DFT results

| compound | space group | system | functional | remark | result | observed |
|---|---|---|---|---|---|---|
| hexagonal MoP | P-6m2 | +0.75% shear strain between [11-20] and [1-100] | MACE-MPA-0 (machine-learned potential) | - | strain energy Es 0.343 meV per atom; shear component of the stress tensor 1.029 GPa | - |
| hexagonal Ru6GeSi2 | P-62m | - | GGA-PBEsol | without LO-TO splitting | highest-frequency Γ mode without LO–TO splitting 457 1/cm | - |
| orthorhombic H5NCl2 | Imm2 | at 4 GPa | DFT-LDA | without LO-TO splitting | highest-frequency Γ mode without LO–TO splitting 3104 1/cm | - |
| rhombohedral Nb2Cr3Mo | R-3m | -0.5% biaxial strain in the (0001) plane | PET-OMat-S (machine-learned potential) | - | strain energy Es 0.607 meV per atom; average in-plane stress (tensile positive) -1.303 GPa | - |
| Au7Cu | Fm-3m | - | r²SCAN | - | calculated band-gap energy 0.00 eV | - |
| trigonal HgSnSeTe | P3m1 | - | PET-OMat-S (machine-learned potential) | - | E_form -0.17 eV/atom | - |
| orthorhombic Sb2O5 | Fdd2 | +2% biaxial strain in the (001) plane, other dimensions held | r²SCAN | - | static relative permittivity 9.0 | Sb2O5 (phase not stated): static permittivity 20 (anodic passive film on the metal) |
| Zn2SiO4-II | - | - | GGA-PBEsol | - | calculated band-gap energy 2.75 eV | Zn2SiO4 (willemite, R-3): band gap 5.4 eV |
| VZn3Cu2 | P4/mmm | - | HSE | - | E_form -0.08 eV/atom | - |
| body-centered cubic Sr | - | - | DFT-LDA | - | bulk elastic modulus 14 GPa | Sr (fcc, Fm-3m): bulk modulus 11.61 GPa (298 K, annealed) |
| orthorhombic Ga2STe2 | Imm2 | - | HSE | - | calculated minimum vertical band gap 2.425 eV | - |
| Y6BiO12 | R-3 | -4.5% biaxial strain in the (11-20) plane | GGA-PBEsol | - | near-Fermi-level density of states (DOS, window half-width ≈ 0.4 eV) 0.499 states/eV per atom; strain energy Es 44.67 meV per atom; average in-plane stress (tensile positive) -12.04 GPa | - |
| hexagonal CsBaCO3F | P-6m2 | - | r²SCAN | - | cell volume per atom 19.8 Å^3/atom | - |
| NbWIrO9 | P3m1 | - | PET-OMat-S (machine-learned potential) | - | cell volume per atom 14.5 Å^3/atom | - |
| rhombohedral Cd5SSe4 | R3m | - | DFT-LDA | without LO-TO splitting | highest-frequency Γ mode without LO–TO splitting 283 1/cm | - |
| trigonal CdSn2Se2Te | P3m1 | +3% biaxial strain in the (0001) plane | r2SCAN-L | - | cell volume per atom 28.4 Å^3/atom | - |